Calculated properties

[r2SCAN meta-GGA] ordered Ca4NPTe0.5Se0.5 (Amm2, No. 38): Se–neighbour distance averaged over the 9 closest atoms = 3.198 Å